{"formula": "amorphous In-Ga-Zn oxide (In:Ga:Zn = 10:1:1)", "case": "O atom (bonded to 1 In, 1 Ga and 1 Zn at 1.82 to 2.07 Å), defect-free, quenched sample 7", "xc": "HSE06 on r²SCAN geometries", "remark": "such values missed their lab check; a learned potential made the glass", "quadrupole coupling C_Q of ¹⁷O [MHz]": 4.78}